First-principles data

Formula  Symmetry  Case  Method  Remark  M_tot per cell [μB]  Highest spin moment of any atom [μB]
Sc₂InAl₂N₅  #166  V_{In} (q = 0) defect, 40-atom host supercell  DFT (PBE)  doubtful: the moment doesn't fit the electron count, so bands are partly filled on this k-mesh  1.21  0.142